DFT results

r²SCAN run on BaPt2O6 [P-31m] finished: main component V_zz of the EFG tensor at Ba = -9.65 ×10²¹ V/m², electric field gradient asymmetry η at the barium nucleus = 0.00, magnitude of the Ba quadrupole coupling constant = 55.1 MHz, highest Ba NQR frequency = 27.5 MHz, main component V_zz of the EFG tensor at O = -10.4 ×10²¹ V/m², electric field gradient asymmetry η at the oxygen nucleus = 0.65
r²SCAN run on orthorhombic ScHfAl2 intermetallic [Cmmm, #65] finished: ε″ (interband, 3 eV) = 13, ε″ (interband, 5 eV) = 9.2